Computed values

1. (001)-oriented orthorhombic mercury sulfide surface [#59], 12.4 Å thick film: GGA-PBEsol (remark: doubtful: the cell's symmetry or starting geometry may have kept it from a lower structure) surface energy per unit area 0.42 J/m2
2. trigonal Hf₂Zr₂TaSe₁₀ [#164]: HISS average DOS within approximately ±0.4 eV of the Fermi level 0.178 states/eV per atom
3. TaNb2MoCo12 [I4mm], neutral Ta-on-Co antisite (site 1 of 4), 32-atom cell: HSE average DOS within approximately ±0.4 eV of the Fermi level 0.451 states/eV per atom
4. ScSb5Se6Te3 [Cm]: HSE06+D3 mean interlayer spacing ⟨d⟩ 9.896 Å
5. MnIr2Al4 [R-3m], (0001) surface, 6.7 Å film: optB88-vdW work function 4.00 eV
6. tetragonal YRh₄CuGa₂ [#123], Ga-site Sn (14-fold site), substituted fraction x = 1/8: r²SCAN average DOS within approximately ±0.4 eV of the Fermi level 0.431 states/eV per atom
7. (010)-oriented orthorhombic Cr₅MnRh₆ surface [#65], 11.3 Å thick film: GGA-PBEsol (remark: not the ground state; doubtful) average nearest-neighbour interatomic distance 2.551 Å, distance between the top and bottom atomic planes of the slab 9.452 Å, shortest interatomic contact 2.517 Å
8. monoclinic ordered Sn₀.₄Ge₀.₆S₀.₂Te₀.₈ [#8], Ge-site Ga (6-fold site), substituted fraction x = 1/9: HSE computed width of the largest electronic gap close to EF 0.594 eV, computed gap between the highest occupied and lowest unoccupied levels 0.000 eV
9. (101̄0)-oriented hexagonal TaFeB surface [#189], 15.3 Å thick film: GGA-PBEsol average DOS within approximately ±0.2 eV of the Fermi level 0.572 states/eV per atom, spin polarisation near the Fermi level 1.63 %, largest atomic spin magnetic moment 0.788 μB
10. monoclinic V₁₀Mo [#12]: PET-MAD-S 1.6 (machine-learned potential) VRH shear modulus G 34.13 GPa, Young's modulus E in the Hill approximation 94.46 GPa, Poisson's ratio (Hill) 0.384, polycrystalline longitudinal elastic wave velocity vl 5.211 km/s, speed of sound (shear waves, polycrystal) 2.261 km/s, ΘD (elastic) 317.9 K
11. tetragonal Sr₂Zn₇Al [#115], neutral vacancy on the Zn sublattice (site 4 of 5), supercell size: 30 atoms: r²SCAN average outward displacement of the defect's nearest neighbors -0.048 Å, greatest distance moved by any host atom 0.447 Å
12. YNiO3 [R-3c], neutral Y vacancy, 40-atom cell: GGA-PBEsol (remark: doubtful) spin polarisation near the Fermi level 0.99 %
13. (0001)-oriented rhombohedral chrome carbide surface [#167], 6.8 Å thick film: DFT-LDA surface energy per unit area 3.53 J/m2
14. orthorhombic Sc₃Au₃ZnSn₂ [#38]: optB88-vdW average DOS within approximately ±0.4 eV of the Fermi level 0.455 states/eV per atom
15. (100)-oriented γ-tellurium dioxide surface [#19], 10.7 Å thick film: HISS (remark: doubtful: it includes the strain energy of another functional's geometry) surface energy per unit area 0.64 J/m2
16. hexagonal tungsten carbide [#187], W-site Au, substituted fraction x = 1/18: r2SCAN+D3(BJ)-ATM+SOC average DOS within approximately ±0.4 eV of the Fermi level 0.198 states/eV per atom
17. (101)-oriented tetragonal BaScP surface [#129], 7.8 Å thick film: r2SCAN+SOC work function 2.33 eV
18. In3Ga2P5 [Imm2], neutral Ga-on-P antisite (site 1 of 3), 30-atom cell: vdW-DF2 (remark: doubtful) net spin magnetization integrated over the cell 0.330 μB, largest atomic spin magnetic moment 0.047 μB
19. monoclinic Zn₆S₄SeTe [#8], neutral vacancy on the Zn sublattice (site 5 of 6), 36-atom supercell, referenced to the pure elements: DFT-LDA (remark: doubtful: it includes the strain energy of another functional's geometry) defect formation energy 3.39 eV
20. (101̄1)-oriented rhombohedral Co₂Al₃ surface [#166], 9.4 Å thick film: r2SCAN+rVV10 (remark: doubtful: it includes the strain energy of another functional's geometry) surface energy per unit area 1.69 J/m2
21. (100)-oriented orthorhombic BaCaPb surface [#62], 8.8 Å thick film: r²SCAN (remark: doubtful: the cell's symmetry or starting geometry may have kept it from a lower structure) surface energy per unit area 0.82 J/m2
22. PtCu2 [P-3m1], (11-20) surface, 4.0 Å film: HSE average DOS within approximately ±0.2 eV of the Fermi level 0.447 states/eV per atom
23. CaSn₂Te₃, (001)-cut slab, ~13 Å thick ({110} of the parent cubic lattice), outermost Te replaced by S: r²SCAN ionization potential 5.14 eV
24. tetragonal Ga₃N₂P [#119], neutral vacancy on the Ga sublattice (next to 2 N and 2 P), 30-atom supercell, referenced to the pure elements: HSE (remark: doubtful: it includes the strain energy of another functional's geometry) defect formation energy 2.66 eV